crystal & case & method & remark & reactive adsorption energy from the gas (negative if exothermic) [eV] \\
\hline
WCl6 adsorbed on Si(100)-(2×1), with one OH and one H on each dimer, and every OH on the same side of the row & coverage 0.85 per nm², reacted: WHCl6 (with H from the surface, on Si) & HSE06-D3//r2SCAN+rVV10 & not checked against measurements; the surface is metastable, as it has a lower form; other products may be lower & -1.89 \\
atomic N on the H-terminated Ge(111) surface, with every outermost Ge atom capped by one H & coverage 0.80 per nm², reacted: NH (with H from the surface, on Ge) & RPBE-D3//r2SCAN+rVV10 & not checked against measurements; other products may be lower & -3.36 \\
NF3 on a fluorinated bixbyite Y2O3(111) slab with 3.1 F in bridging sites per nm² & coverage 0.52 per nm², reacted: split into NO (with O from the surface, on O and Y) and 3 × F (on Y), 3 F-N bonds opened & ωB97M-V//r2SCAN+rVV10 & not checked against measurements; other products may be lower & -7.06 \\
trimethylgallium adsorbed on clean GaP(110) & coverage 0.80 per nm², reacted: split into GaC2H6 (on P) and CH3 (on Ga), 1 Ga-C bond opened & ωB97M-V//r2SCAN+rVV10 & the same calculation in r2SCAN+rVV10 missed its lab check; other products may be lower & -1.63 \\
HCOOH adsorbate on a bare hexagonal La2O3(0001) slab & coverage 0.83 per nm², reacted: split into CHO2 (on La) and H (on O), 1 O-H bond opened & ωB97M-V//r2SCAN+rVV10 & other products may be lower & -1.96 \\
SiH2I2 on NH-terminated θ-TaN(0001), a complete NH layer occupying the next N sites & coverage 1.12 per nm², reacted: split into SiH2I (on N) and I (unbound), 1 I-Si bond opened & r2SCAN+rVV10 & not checked against measurements; an idealized termination; other products may be lower & -0.72 \\
O3 adsorbed on bare InAs(110) & coverage 0.64 per nm², reacted: split into O2 (on As and In) and O (on As and In), 1 O-O bond opened & RPBE-D3//r2SCAN+rVV10 & the same calculation in r2SCAN+rVV10 missed its lab check; other products may be lower & -3.60 \\
GaN(10-10) with one OH on each top Ga and one H on each top N, with adsorbed BCl3 & coverage 1.01 per nm², reacted: split into BOHCl2 (with OH from the surface, unbound) and Cl (on Ga), 1 B-Cl bond opened & RPBE-D3//r2SCAN+rVV10 & not checked against measurements; other products may be lower & -1.72 \\
GaMe3 adsorbed on bare monoclinic WO3(001) & coverage 0.92 per nm², reacted: split into GaC2H6 (on O) and CH3 (on O), 1 Ga-C bond opened & RPBE-D3//r2SCAN+rVV10 & not checked against measurements; electrons probably enter the slab's conduction band, so it's sensitive to the cell and method; other products may be lower & -1.34 \\
GaMe3 adsorbed on bare 4H-SiC(11-20) & coverage 0.93 per nm², reacted: split into GaC2H6 (on C) and CH3 (on Si), 1 Ga-C bond opened & ωB97M-V//r2SCAN+rVV10 & the same calculation in r2SCAN+rVV10 missed its lab check; other products may be lower & -3.45 \\
SiH2I2 adsorbed on bare Ta(110) & coverage 0.81 per nm², reacted: split into SiH (on Ta), H (on Ta) and 2 × I (on Ta), 1 Si-H and 2 I-Si bonds opened & rev-vdW-DF2 & the same calculation in r2SCAN+rVV10 missed its lab check & -6.64 \\
SOCl2/monoclinic HfO2(-111) adsorption system, bare surface & coverage 0.76 per nm², reacted: split into SOCl (on Hf and O) and Cl (on Hf), 1 S-Cl bond opened & HSE06-D3//r2SCAN+rVV10 & not checked against measurements; other products may be lower & -3.24 \\
C2H6 adsorbed on bare β-Si3N4(0001) & coverage 0.67 per nm², reacted: split into C2H5 (on Si) and H (on N), 1 C-H bond opened & RPBE-D3//r2SCAN+rVV10 & not checked against measurements; the surface is metastable, as it has a lower form; other products may be lower & -1.75 \\
MoF6 on a fluorinated bixbyite In2O3(111) slab with 3.4 F in bridging sites per nm² & coverage 0.56 per nm², reacted: split into MoOF5 (with O from the surface, on In) and F (on In), 1 Mo-F bond opened & r2SCAN+rVV10 & not checked against measurements; other products may be lower & -2.63 \\
Ta(NtBu)(NEt2)3 adsorbed on bare Ti(0001) & coverage 0.64 per nm², reacted: split into TaC16H36N4 (on Ti) and 3 × H (on Ti), 4 C-H bonds opened and 1 Ta-H bond formed & rev-vdW-DF2 & the same calculation in r2SCAN+rVV10 missed its lab check; other products may be lower & -6.49 \\
Pt(MeCp)Me3 adsorbed on bare Al(111) & coverage 0.91 per nm², reacted: split into PtC3H9 (on Al) and C6H7 (on Al), 5 Pt-C bonds opened & rev-vdW-DF2 & the same calculation in r2SCAN+rVV10 missed its lab check; other products may be lower & -2.17 \\